Calculated properties

Nb2S2ICl in No. 44
functional: r2SCAN
formation energy per atom: -1.2 eV/atom

PtNi6 in No. 12
functional: r2SCAN
site-projected magnetic moment of Pt: 0.31 Bohr magnetons

Zn6Ca2Ba in No. 191
functional: r2SCAN
minimum Zn–Zn interatomic distance: 2.48 Å
nearest-neighbour Ca–Zn distance: 3.28 Å
nearest-neighbour Ba–Zn distance: 3.35 Å

AlFe4Ti in No. 216
functional: r2SCAN
shear modulus: 91.6 GPa
E: 230 GPa
Poisson's ratio ν: 0.25
density: 6.47 g/cm³
K: 155 GPa
elastic anisotropy (universal index): 0.16

RbPH2Cl8 in P-1
functional: r²SCAN+rVV10
mh* (5° from a*): 3.2 m₀
valence-band hole effective mass at an angle of 2° to c: 8.0 m₀
hole effective mass along b*: 33 m₀

Pa6CCl15 in No. 107
functional: HSE06
calculated band gap: 0.9 eV

TlBa3Br in No. 11
functional: r²SCAN+rVV10
C46: 0.8 GPa

YMgIr in P-62m
functional: r2SCAN
free-carrier plasma frequency: 3.14 eV
Fermi velocity vF (rms): 4.37 ×10⁵ m/s
ρ0λ product: 23.7 ×10⁻¹⁶ Ω m²
lowest free-carrier plasma energy: 3.11 eV
ħω_p (max): 3.19 eV
product of bulk resistivity and mean free path (ρ0λ) along the optimal axis: 23.3 ×10⁻¹⁶ Ω m²